{"formula": "fcc rhodium (100) surface with 7.8 nitrogen atoms per square nanometer, deposited at random sites and annealed", "case": "arithmetic mean, n = 2 samples, simulation cell 116 Å² in area", "xc": "r2SCAN + Boltzmann transport", "remark": "this method missed its lab check", "drift-momentum loss fraction 1 − p on electron scattering (specular = 0)": 0.760, "surface-scattering contribution to the resistivity–thickness product per surface, thick-film limit [μΩ cm nm]": 5.06}